Task: estimate the LAK on r²SCAN geometries result for an O atom (bonded to 2 Ga and 1 Zn; 3.13 Å from the defect) at an O vacancy (charge +2; the missing O was bonded to 2 In, 1 Ga and 1 Zn; nearest metals In at 2.3 Å, Zn at 2.5 Å, In at 3.0 Å, Ga at 3.3 Å and Ga at 3.4 Å) in amorphous InGaZnO4 generated with a cooling rate of 270 K/ps (remark: such values missed their lab check; a learned potential made the glass; includes a lasting rearrangement of the glass).
Answer: ¹⁷O QCC (C_Q) 4.64 MHz